Within PBEsol, with HSE06's band energies, LiSmS2 (space group R-3m) (carriers: both) is found to have a momentum relaxation time τm for holes of 10 fs, an abs(S) at nh = 10¹⁸ cm⁻³ (same model) of 500 μV K⁻¹, a relative contribution of acoustic modes to the resistivity of holes, to the nearest 5% of 5 %, a valence-band DOS mass m*_DOS based on HSE06 band energies of 1.73 mₑ and a μ_amb of 32 cm2/V·s.